Computed values

tetragonal LuGeS in P4/nmm, #129 by optB88-vdW -> volume 20 Å³/atom
CdHg4Se3Te2 in Imm2 by DFT (PBEsol) -> volume 31 Å³/atom
rhombohedral AuIrSe2 in R-3m, #166 by DFT (PBEsol) -> volume 22 Å³/atom
tetragonal Mg6SiAl in P4/mmm, #123 by r2SCAN+SOC -> volume 20 Å³/atom
Au2Al2Se3S in Pm by PET-MAD-S 1.6+D3(BJ) (machine-learned potential) -> volume 24 Å³/atom
monoclinic SrInClBr2 in P21/m, #11 by DFT (PBEsol) -> volume 32 Å³/atom
Ir6Zn3AlGa2 in Immm by r2SCAN+SOC -> volume 14 Å³/atom
cubic Sr2LuPO6 in Fm-3m, #225, initialized in the C2/m phase by HSE06 hybrid DFT -> volume 12 Å³/atom
tetragonal Zn4SeSPo2 in I-4, #82, +2% uniaxial strain parallel to [110] by GAM -> volume 29 Å³/atom
tetragonal LaSc2In in P4/mmm, #123 by r2SCAN meta-GGA -> volume 26 Å³/atom
Ba2Zn3Sn in Pmm2 by PET-OMat-S (machine-learned potential) -> volume 31 Å³/atom
hexagonal Ra2SrBr6 in P-62m, #189 by DFT (PBEsol) -> volume 33 Å³/atom
monoclinic BiSbTe3 in P2/m, #10, pressurized to 0.5 GPa by SCAN+rVV10 -> volume 33 Å³/atom
monoclinic Y4SeS3Te2 in C2, #5 by HSE06 hybrid DFT -> volume 31 Å³/atom
TaWRu6 in P4/mmm by HISS+SOC -> volume 14 Å³/atom
double perovskite Ba2ScSbO6 by HSE06 hybrid DFT -> volume 14 Å³/atom